Crystal, Space group, Theory, Result, measured
niobium monoarsenide, #109, r2SCAN, density 7.92 g/cm³; energy above competing phases -107 meV/atom; cohesive energy 5.44 eV/atom; states at Fermi level 0.06 per eV per atom, density 7.93 g/cm³ (tetragonal)
CaHgSi, P63/mmc, r²SCAN+rVV10, bulk modulus 59 GPa, -
arsenopyrite-type rhodium diphosphide, -, r²SCAN+rVV10, density 6.08 g/cm³; energy above competing phases -47 meV/atom; cohesive energy 5.05 eV/atom, density 6.119 g/cm³ (x-ray)
Na2CdH4, #70, r2SCAN, energy of formation -0.15 eV/atom, -
FeW4N6, #164, r2SCAN, theoretical band gap 0.00 eV, -
PbHfF6, Fm-3m, HSE06, net moment 0.00 μB/atom, -
Ruddlesden–Popper Ba3Sn2O7, -, r2SCAN, density 6.81 g/cm³; energy above competing phases -1 meV/atom; cohesive energy 5.26 eV/atom, -
dipotassium triselenide, #62, HSE06, theoretical band gap 1.75 eV, -
CsAgLaCl5, #46, r²SCAN+rVV10, net moment 0.00 μB/atom, -
Sc5Ni4Sb5, #82, PBE, energy of formation -0.89 eV/atom, -
Ba2LaSc2NbO9, #164, r2SCAN, net moment 0.00 μB/atom, -
CeCrOsO6, #163, r²SCAN+U, net moment 0.00 μB/atom, -
Re3Ru2Be, #189, r2SCAN, shear modulus 107 GPa; Young's modulus 290 GPa, -
BaRhP, #198, r²SCAN+rVV10, net moment 0.00 μB/atom, -
Th2Be2C, R-3m, r2SCAN, bulk modulus 96 GPa, -
Mn3Co3B2, #38, r2SCAN, volume 10.2 Å³/atom, -
RbAg4Sb2, #166, r2SCAN, net moment 0.00 μB/atom, -
rhombohedral K2Sn2O3, R-3m, HSE06, theoretical least direct gap 1.73 eV, -
La2CBr2, #164, r²SCAN+rVV10, density 5.29 g/cm³; energy above competing phases 155 meV/atom; cohesive energy 5.22 eV/atom, -
Na2Ba2La4O9, #166, r2SCAN, net moment 0.00 μB/atom, -
magnesium metavanadate, #15, PBEsol, theoretical least direct gap 2.95 eV, -
RbMgNbO4, P21/m, r²SCAN+rVV10, bulk modulus 75 GPa, -
BiPoI, #156, r²SCAN+rVV10, density 7.69 g/cm³; energy above competing phases -40 meV/atom; cohesive energy 2.51 eV/atom, -
MnRuOs3, #51, r2SCAN, volume 13.8 Å³/atom, -